Simulation summary

HSE06 hybrid DFT gives monoclinic dilithium carbonate a magnetization M of 0.00 μB per atom.
r2SCAN meta-GGA predicts that cubic KSrP (space group F4̄3m, no. 216) has a magnetization M of 0.00 μB per atom.
r2SCAN+rVV10 predicts that tetragonal SrCuSF (space group P4/nmm, no. 129) has a magnetization M of 0.00 μB per atom.
r2SCAN meta-GGA predicts that Rb3IrO2 (space group P42/mnm) (remark: the magnetic order is undecided) has a magnetization M of 0.33 μB per atom.
r2SCAN+rVV10 gives alpha-lithium iodate a magnetization M of 0.00 μB per atom.
r2SCAN meta-GGA gives orthorhombic NaFeS₂ (space group Pna2₁, no. 33) a magnetization M of 0.00 μB per atom.
HSE06+D3 predicts that monoclinic Cu₃I₂Cl (space group Cc, no. 9) has a magnetization M of 0.00 μB per atom.
r2SCAN meta-GGA predicts that rhombohedral Ba₂SrIrO₆ (space group R3̄, no. 148) has a magnetization M of 0.00 μB per atom.
optB86b-vdW predicts that Ca3InSnI5 (space group P3m1) has a magnetization M of 0.00 μB per atom.
r2SCAN meta-GGA gives NaPt3O4 (space group Pm-3n) a magnetization M of 0.00 μB per atom.
r2SCAN meta-GGA predicts that tetragonal Ba₃CoFeO₇ (space group I4mm, no. 107) (remark: the magnetic order is undecided) has a magnetization M of 0.58 μB per atom.
r2SCAN meta-GGA gives tetragonal RbBrCl₂ (space group P4/mmm, no. 123) a magnetization M of 0.00 μB per atom.